{"formula": "silicon atom jump along Si(0)-Si(II)-O at a thick interface between Si(001) and SiO2 (model A, entry 18, with Si-Si distance 2.41 Å and Si-O-Si angle 135°) under an applied strain of -3.0%", "xc": "PET-MAD (a learned potential)", "total-energy change for the migration step [eV]": 0.210}